Q: What does DFT-PBEsol give for Mn$_{2}$ZrCSi (Cmcm) (spin-paired calculation)?
A: The average DOS within approximately ±0.4 eV of the Fermi level is 0.860 states/eV per atom and the ΔE vs. FM start is 24.04 meV per Mn atom.

Task: estimate the DFT (LDA) result for Laves phase RbBi$_{2}$ (remark: doubtful: it includes the strain energy of another functional's geometry).
Answer: ΔH$_{f}$ -0.4 eV per atom

Task: estimate the HSE06+D3 result for CH4P2Se (P21212) (at 0.5 GPa).
Answer: volume per atom 16 Å³ per atom

Task: estimate the DFT-PBEsol result for CaPdSn$_{4}$ (Cmcm).
Answer: average DOS within approximately ±0.4 eV of the Fermi level 0.452 states/eV per atom

Task: estimate the DFT-r2SCAN result for VCu (P4/mmm) (on the lattice of VNi).
Answer: average DOS within approximately ±0.2 eV of the Fermi level 1.008 states/eV per atom and average electron speed at the Fermi level 4.076 10⁵ m/s

Task: estimate the DFT-r2SCAN result for InAgS (R$\bar{3}$m).
Answer: theoretical band gap 0.0 eV

Q: What does SevenNet-0 (machine-learned potential) give for Y$_{3}$Cu$_{2}$Pd$_{2}$Ga$_{4}$ (Cm)?
A: The volume per atom is 19 Å³ per atom.

Task: estimate the DFT (LDA) result for zinc-blende magnesium selenide (F$\bar{4}$3m) (+1.5% (001) biaxial strain).
Answer: theoretical band gap 2.4 eV
When unstrained MgSe (zincblende, F-43m) is measured, the band gap is 4.0 eV.

Q: What does RPA@r²SCAN give for tin telluride (P6$_{3}$/mmc) (initial structure: wurtzite)?
A: The ΔH$_{f}$ is -0.1 eV per atom.
Experiment gives SnTe (cubic, Fm-3m) a formation enthalpy of -61.1 kJ/mol.

Q: What does PET-MAD-S 1.6 (machine-learned potential) give for MoPt$_{4}$ (I4/m)?
A: The volume per atom is 15 Å³ per atom.

Task: estimate the r²SCAN+D3(BJ) result for C$_{20}$H$_{12}$N$_{4}$NiS$_{8}$ (P$\bar{1}$) (under 3 GPa pressure).
Answer: average DOS within approximately ±0.4 eV of the Fermi level 0.090 states/eV per atom, spin polarisation near the Fermi level -13.38 % and largest on-site spin moment 0.246 Bohr magnetons

Task: estimate the vdW-DF3-opt1 result for bismuth tungstate (Aea2).
Answer: harmonic average of the effective mass of holes over crystal directions 3.431 mₑ

Q: What does DFT-r2SCAN give for InGaSb2 (P4/mmm) (+1% uniaxial strain along [110])?
A: The average DOS within approximately ±0.2 eV of the Fermi level is 0.549 states/eV per atom and the average electron speed at the Fermi level is 8.849 10⁵ m/s.

Task: estimate the WC result for Ru3GaC (Pm-3m).
Answer: average DOS within approximately ±0.2 eV of the Fermi level 1.017 states/eV per atom

Q: What does WC give for KBa$_{2}$O$_{6}$I (R$\bar{3}$)?
A: The m$_{e}$* is 0.62 mₑ.

Task: estimate the DFT-r2SCAN result for Nb$_{5}$CuAl$_{4}$ (P4/mmm).
Answer: volume per atom 16 Å³ per atom